First-principles data

crystal & space group & system & theory & remark & result \\
\hline
wurtzite CdS & P63mc & tellurium at the sulfur position, atoms exchanged with reservoirs of the pure elements & HSE06 & not checked against measurements & formation energy for EF in the middle of the band gap 0.78 eV; most stable charge state with the Fermi level at midgap 0.00 e; formation energy at the VBM for charge state 0 0.78 eV \\
rhombohedral BaO3Ti & - & molybdenum at an interstitial site, atoms exchanged with reservoirs of the pure elements & r2SCAN with HSE06 band edges & a lower state may be missing; an unsure finite-size correction; the guest may have taken a host atom's site; not checked against measurements & formation energy for EF in the middle of the band gap 2.44 eV; most stable charge state with the Fermi level at midgap 6 e \\
InAlP2 & P-4m2 & I on P's site, with the pure elements as reservoirs & rev-vdW-DF2 with HSE06 band edges & not checked against measurements & formation energy for EF in the middle of the band gap 1.88 eV; most stable charge state with the Fermi level at midgap 2 e \\